{"formula": "W4Mo3", "sg": "R-3m", "xc": "r²SCAN", "volumetric mass density [g/cm3]": 15.37, "average distance from each atom to its closest neighbor [angstrom]": 2.736, "lattice parameter a [angstrom]": 4.471, "c [angstrom]": 19.16, "avg. NN distance at the W site (8 neighbors) [angstrom]": 2.738}
{"formula": "Nb₂Ca₄O₉", "sg": "P6₃/m, #176", "xc": "HSE", "volumetric mass density [g/cm3]": 3.897, "average distance from each atom to its closest neighbor [angstrom]": 2.044, "lattice parameter a [angstrom]": 5.654, "c [angstrom]": 15.09, "average distance from the Ca site to its first coordination shell [angstrom]": 2.567}
{"formula": "C₅Cl₈F₄N₂O", "sg": "C2/c, #15", "xc": "r2SCAN+rVV10", "volumetric mass density [g/cm3]": 2.265, "average distance from each atom to its closest neighbor [angstrom]": 1.569, "lattice parameter a [angstrom]": 12.37, "unit cell dimension b [angstrom]": 13.68, "c [angstrom]": 8.056, "conventional unit-cell parameter β [degrees]": 94.10}
{"formula": "Ca4Ni4AlCd", "sg": "Pmmm", "xc": "r²SCAN", "volumetric mass density [g/cm3]": 4.390, "average distance from each atom to its closest neighbor [angstrom]": 2.658, "lattice parameter a [angstrom]": 4.102, "unit cell dimension b [angstrom]": 5.538, "c [angstrom]": 8.901, "average distance from the Ni site to its first coordination shell [angstrom]": 2.779}
{"formula": "Al₅IrCoTa", "sg": "Pmm2, #25", "xc": "r²SCAN", "volumetric mass density [g/cm3]": 8.260, "average distance from each atom to its closest neighbor [angstrom]": 2.595, "lattice parameter a [angstrom]": 3.625, "unit cell dimension b [angstrom]": 3.828, "c [angstrom]": 8.213, "avg. NN distance at the Ir site (12 neighbors) [angstrom]": 2.719}
{"formula": "Pt₂CoRh₂₁", "sg": "Immm, #71", "xc": "r²SCAN", "volumetric mass density [g/cm3]": 13.12, "average distance from each atom to its closest neighbor [angstrom]": 2.666, "lattice parameter a [angstrom]": 5.384, "unit cell dimension b [angstrom]": 7.600, "c [angstrom]": 16.14, "avg. NN distance at the Co site (12 neighbors) [angstrom]": 2.656}
{"formula": "CrTa₂HfC₃", "sg": "R3m, #160", "xc": "r²SCAN", "remark": "doubtful: a missing or small moment may come from starting with too little spin, or none", "volumetric mass density [g/cm3]": 12.51, "average distance from each atom to its closest neighbor [angstrom]": 2.152, "lattice parameter a [angstrom]": 3.124, "c [angstrom]": 29.60, "avg. NN distance at the Cr site (3 neighbors) [angstrom]": 1.973}
{"formula": "GaB₂As₃", "sg": "Imm2, #44", "xc": "HSE", "volumetric mass density [g/cm3]": 5.384, "average distance from each atom to its closest neighbor [angstrom]": 2.132, "lattice parameter a [angstrom]": 3.550, "unit cell dimension b [angstrom]": 10.72, "c [angstrom]": 5.122, "average distance from the As site to its first coordination shell [angstrom]": 2.106}
{"formula": "Al₂TiBi₃O₉", "sg": "P3̄m1, #164", "xc": "r²SCAN", "volumetric mass density [g/cm3]": 8.608, "average distance from each atom to its closest neighbor [angstrom]": 2.034, "lattice parameter a [angstrom]": 5.402, "c [angstrom]": 6.663, "avg. NN distance at the Bi site (12 neighbors) [angstrom]": 2.709}
{"formula": "PdLi6", "sg": "R-3m", "xc": "r²SCAN", "volumetric mass density [g/cm3]": 2.139, "average distance from each atom to its closest neighbor [angstrom]": 2.565, "lattice parameter a [angstrom]": 4.492, "c [angstrom]": 19.73, "average distance from the Li site to its first coordination shell [angstrom]": 2.886}
{"formula": "TcZnPb₂O₆", "sg": "I4/m, #87", "xc": "r²SCAN", "volumetric mass density [g/cm3]": 8.962, "average distance from each atom to its closest neighbor [angstrom]": 2.063, "lattice parameter a [angstrom]": 5.535, "c [angstrom]": 8.149, "avg. NN distance at the Tc site (6 neighbors) [angstrom]": 1.914}
{"formula": "Y₈C₂BiP₃", "sg": "Amm2, #38", "xc": "r²SCAN", "volumetric mass density [g/cm3]": 5.256, "average distance from each atom to its closest neighbor [angstrom]": 2.547, "lattice parameter a [angstrom]": 6.640, "unit cell dimension b [angstrom]": 6.631, "c [angstrom]": 14.89, "avg. NN distance at the P site (9 neighbors) [angstrom]": 3.175}